DFT results

crystal  space group  system  method  remark  result
CuK2Br3  Pnma  -  r2SCAN meta-GGA  -  a 12.63 Å; lattice constant b 4.310 Å; cell length c 13.21 Å
GaPd2La5  Fmmm  neutral interstitial Pd, 32-atom simulation cell, with respect to the elemental phases  r2SCAN meta-GGA  -  ΔEf -0.92 eV
(110) In2IrBa surface  Cmcm  12.3 Å thick film  PET-MAD-S 1.6 (machine-learned potential)  -  surface energy per unit area 0.91 J/m²
GaIn2Ag3Se6  C2  Cd dopant on an In site (site 1 of 3), 1 of 4 replaced  r2SCAN meta-GGA  -  a 8.571 Å; lattice constant b 11.63 Å; cell length c 13.60 Å; mean dopant–neighbour distance over the 4 closest atoms 2.647 Å; volumetric strain based on volume per atom -0.445 %
(11-20) Zn2MgSSe2 surface  P3m1  8.0 Å thick film  r2SCAN meta-GGA  -  surface energy per unit area 0.44 J/m²
KAuBr3  C2/m  (100) surface, 21.5 Å film  GGA-PBEsol  -  calculated Eg^dir 0.507 eV
Pd5CrTe  P4/mmm  P dopant on a Te site, 1 of 4 replaced  GGA-PBEsol  not the ground state  density of electronic states g(E) within roughly 0.4 eV on either side of the Fermi level 0.797 states/eV per atom; spin polarization near the Fermi level 66.59 %; total spin magnetic moment of the cell 14.53 Bohr magnetons; maximum site-projected spin moment 3.264 Bohr magnetons
Y6S3Te2Se4  P1  -  MACE-MPA-0+D3(BJ) (machine-learned potential)  -  shear modulus (VRH average) 13.34 GPa; aggregate Young's modulus Y (VRH) 34.47 GPa; highest Gamma-point phonon wavenumber of the calculated cell 270.8 cm-1; mixing enthalpy with respect to R3m Y2SSe2 and R3m Y2STe2 10.28 meV per atom; Hill-averaged Poisson ratio 0.292
Sc4IrCu2In  R-3m  -  PET-OMat-S (machine-learned potential)  -  compression modulus 94 GPa
CsIO3  Pmn21  S substituting for O (5-fold site), 1 in 18  GGA-PBEsol  doubtful: it relaxed to a cell whose proportions differ from the given one's by over 8%  substitution energy 2.17 eV
Co8NbTi3  Cm  Ag dopant on a Ti site (next to 12 Co and 4 Ti), 1 of 9 replaced  HISS  -  density of electronic states g(E) within roughly 0.4 eV on either side of the Fermi level 0.791 states/eV per atom
BaPbCu2Te4  Imma  -  OFR2  -  density of electronic states g(E) within roughly 0.4 eV on either side of the Fermi level 0.234 states/eV per atom
(10-10) PtPdSb2 surface  P-3m1  14.3 Å thick film  HSE06 hybrid DFT  -  calculated band gap Eg 0.00 eV
Mg8SiSn3  Pm-3m  Bi dopant on a Sn site, 1 of 6 replaced  HSE06 hybrid DFT  doubtful: it includes the strain energy of another functional's geometry  substitution energy 0.12 eV
V10Mo  C2/m  (001) surface, 5.6 Å film  GGA-PBEsol  -  surface energy per unit area 3.21 J/m²
(100) MoNb3CN2 surface  Immm  10.9 Å thick film  HSE06 hybrid DFT  -  calculated band gap Eg 0.00 eV